{"formula": "C2/m β-Ga2O3 with 8.33% P-for-Ga substitution (3.2×10²¹ dopants per cm³)", "case": "periodic array of neutral dopants, site beside 4 O, at the undoped r2SCAN lattice, site symmetry m, no spin-orbit coupling", "xc": "r2SCAN", "remark": "not checked against measurements; another form is close in energy, and other methods may prefer it", "theoretical mean energy of the second-lowest impurity band in the gap (above the valence band edge) [eV]": 1.87, "theoretical bottom of the second-lowest impurity band in the gap (above the valence band edge) [eV]": 1.50, "theoretical top of the second-lowest impurity band in the gap (above the valence band edge) [eV]": 2.08, "filling of the second-lowest impurity band in the gap [%]": 100, "share on P of the second-lowest impurity band in the gap [%]": 32, "share on P's neighbors of the second-lowest impurity band in the gap [%]": 26}